Within EAM (force field), Co4PdCu [P-6] (+0.8% uniaxial strain along [11-20]) is found to have an E(ε) − E(0) of 0.329 meV per atom and a uniaxial tensile stress (negative in compression) of 1.113 GPa.
W₂TiMoS₈ [No. 156] (-1.6% isotropic strain within the (0001) plane) was studied in r²SCAN+rVV10, where its E(ε) − E(0) equals 8.718 meV per atom and its average of the two in-plane principal stresses (tension taken as positive) equals -4.730 GPa.
Pb₃O₄ (lead(II,IV) oxide) [No. 55] (+1% isotropic strain within the (001) plane) was studied in MACE-MPA-0+D3(BJ) (machine-learned potential), where its E(ε) − E(0) equals 0.895 meV per atom and its average of the two in-plane principal stresses (tension taken as positive) equals 0.811 GPa.
Within PET-OMat-S (machine-learned potential), SnGeSe2 [R-3m] (+2% uniaxial strain along [11-20]) is found to have an E(ε) − E(0) of 1.529 meV per atom and a uniaxial tensile stress (negative in compression) of 0.979 GPa.
La2SnBr2 [R-3m] (-2% biaxial strain in the (0001) plane) was studied in rVV10, where its E(ε) − E(0) equals 5.472 meV per atom and its average of the two in-plane principal stresses (tension taken as positive) equals -1.219 GPa.
ZrO₂ (zirconium dioxide) [No. 29] (sheared by +4.5% between the [010] and [100] axes) was studied in rigid-ion Morse (force field), where its E(ε) − E(0) equals 12.01 meV per atom and its shear stress equals 7.423 GPa.
Within PET-OMAD-S+D3(BJ) (machine-learned potential), AgAuCl₄ (silver tetrachloroaurate) [No. 12] (+1.5% [001] uniaxial strain) is found to have an E(ε) − E(0) of 0.594 meV per atom and a uniaxial tensile stress (negative in compression) of 0.521 GPa.
Within r2SCAN meta-GGA, PtCu3 [P4/nmm] (+1.2% biaxial strain in the (001) plane) (remark: doubtful) is found to have an E(ε) − E(0) of 0.871 meV per atom.
PbGe₃Si₁₄C₂ [No. 6] (-2% isotropic strain within the (100) plane) was studied in N12, where its E(ε) − E(0) equals 9.160 meV per atom and its average of the two in-plane principal stresses (tension taken as positive) equals -3.658 GPa.
Within DFT (PBEsol), Zn4Cu3 [I4/mmm] (-3% uniaxial strain along [110]) (remark: doubtful) is found to have an E(ε) − E(0) of 3.582 meV per atom.
Within PET-OMat-S (machine-learned potential), InNbO4 [P2/c] (+1% uniaxial strain along [010]) is found to have an E(ε) − E(0) of 0.570 meV per atom and a uniaxial tensile stress (negative in compression) of 1.424 GPa.
Within r2SCAN meta-GGA, Al₃BAs₃Sb [No. 38] (ε = -3% along [001], all other strain components zero) is found to have an E(ε) − E(0) of 8.136 meV per atom and a uniaxial tensile stress (negative in compression) of -3.990 GPa.
Within DFT (PBEsol), TlSe-type In₀.₅Ga₀.₅Se (+1.2% isotropic strain within the (001) plane) is found to have an E(ε) − E(0) of 1.314 meV per atom and an average of the two in-plane principal stresses (tension taken as positive) of 0.700 GPa.
gamma-TiCu [No. 129] (sheared by +0.75% between the [001] and [100] axes) was studied in MACE-MPA-0 (machine-learned potential), where its E(ε) − E(0) equals 0.214 meV per atom and its shear stress equals 0.636 GPa.
Within PET-OMat-S (machine-learned potential), A-lanthana (-1% [11-20] uniaxial strain) is found to have an E(ε) − E(0) of 0.372 meV per atom and a uniaxial tensile stress (negative in compression) of -0.728 GPa.
Ta2Co [I4/mcm] (-3% uniaxial strain along [110]) was studied in DFT (PBEsol), where its E(ε) − E(0) equals 8.441 meV per atom and its uniaxial tensile stress (negative in compression) equals -5.668 GPa.
kesterite Ag₂ZnSiS₄ (-3% isotropic strain within the (001) plane) was studied in SevenNet-l3i5 (machine-learned potential), where its E(ε) − E(0) equals 7.584 meV per atom and its average of the two in-plane principal stresses (tension taken as positive) equals -1.928 GPa.
PtO₂ (platinum(IV) oxide) [No. 205] (-1.2% isotropic strain within the (111) plane) was studied in mBEEF, where its E(ε) − E(0) equals 5.879 meV per atom and its average of the two in-plane principal stresses (tension taken as positive) equals -7.569 GPa.
Within PET-OMat-S (machine-learned potential), L21 Ni₂CuSn (+3% [110] uniaxial strain) is found to have an E(ε) − E(0) of -0.605 meV per atom and a uniaxial tensile stress (negative in compression) of 0.338 GPa.
Within vdW-DF-cx, ordered Li₂Si₀.₅Ge₀.₅S₃ [No. 8] (+3% isotropic strain within the (001) plane) is found to have an E(ε) − E(0) of 7.375 meV per atom and an average of the two in-plane principal stresses (tension taken as positive) of 1.907 GPa.
Cu₂MoSe₄ [No. 121] (sheared by +2.4% between the [100] and [001] axes) was studied in DFT-LDA, where its E(ε) − E(0) equals 0.453 meV per atom and its shear stress equals 0.283 GPa.
Y₃Pd₂In₃ [No. 189] (-1.6% isotropic strain within the (0001) plane) was studied in r2SCAN meta-GGA (remark: doubtful), where its E(ε) − E(0) equals 4.699 meV per atom.
Within r2SCAN meta-GGA, A15 trichromium silicide (+3% isotropic strain within the (001) plane) (remark: doubtful) is found to have an E(ε) − E(0) of 33.79 meV per atom.
Within DFT (PBEsol), ordered Ba₁.₅Ca₀.₅Ag₂SeTeF₂ [No. 107] (+1.6% isotropic strain within the (001) plane) is found to have an E(ε) − E(0) of 1.887 meV per atom and an average of the two in-plane principal stresses (tension taken as positive) of 0.832 GPa.
Within DFT (PBEsol), ordered Sn₀.₅Ge₀.₅Si₂N₄ [No. 6] (+0.5% [100] uniaxial strain) is found to have an E(ε) − E(0) of 0.148 meV per atom and a uniaxial tensile stress (negative in compression) of 0.935 GPa.
Within PET-OMat-S (machine-learned potential), SrAg₂AuGa₄ [No. 139] (+2.4% [001] uniaxial strain) (remark: doubtful: it relaxed to a cell whose proportions differ from the given one's by over 8%) is found to have an E(ε) − E(0) of 1.370 meV per atom and a uniaxial tensile stress (negative in compression) of 0.720 GPa.
Within r2SCAN meta-GGA, Na₂CaHfTe₄ [No. 10] (+2% biaxial strain in (010), no Poisson relaxation) is found to have an E(ε) − E(0) of 5.301 meV per atom and an average of the two in-plane principal stresses (tension taken as positive) of 1.322 GPa.
NbCu₇ [No. 225] (+1.6% biaxial strain in (001), no Poisson relaxation) was studied in SevenNet-0 (machine-learned potential), where its E(ε) − E(0) equals 4.083 meV per atom and its average of the two in-plane principal stresses (tension taken as positive) equals 3.034 GPa.
ordered HgSe₀.₈Te₀.₂ [No. 156] (-1.5% [0001] uniaxial strain) was studied in Stillinger-Weber (force field), where its E(ε) − E(0) equals 1.144 meV per atom and its uniaxial tensile stress (negative in compression) equals -0.826 GPa.
Within DFT (PBEsol), Ag7Zr6F31 [R-3] (+1% uniaxial strain along [11-20]) is found to have an E(ε) − E(0) of 0.303 meV per atom and a uniaxial tensile stress (negative in compression) of 0.782 GPa.
ordered HfS₀.₄Se₁.₂Te₀.₄ [No. 156] (+2.4% biaxial strain in (0001), no Poisson relaxation) was studied in r²SCAN+D3(BJ), where its E(ε) − E(0) equals 11.79 meV per atom and its average of the two in-plane principal stresses (tension taken as positive) equals 3.054 GPa.
TaTiNb₄Ge₄ [No. 83] (+2.25% biaxial strain in (110), no Poisson relaxation) was studied in PET-MAD-S 1.6 (machine-learned potential), where its E(ε) − E(0) equals 17.75 meV per atom and its average of the two in-plane principal stresses (tension taken as positive) equals 7.325 GPa.